First-principles data

| compound | symmetry | theory | remark | energy of mixing ΔE_mix (reference states: ZrCl4 and ZrBr4, both in space group P2/c) [meV/atom] |
|---|---|---|---|---|
| triclinic ZrBr3Cl | P1 | DFT-LDA | doubtful: it includes the strain energy of another functional's geometry | 2.196 |